DFT results

LDA predicts that breithauptite (NiSb) in P6<sub>3</sub>/mmc (+2% uniaxial strain along [0001], other dimensions held) has a DOS within ~0.2 eV of E<sub>F</sub> of 0.472 states/eV per atom, a mean magnitude of the group velocity on the Fermi surface of 6.431 10⁵ m/s, a strain energy of 3.836 meV per atom and an axial stress under uniaxial loading (tensile positive) of 4.100 GPa.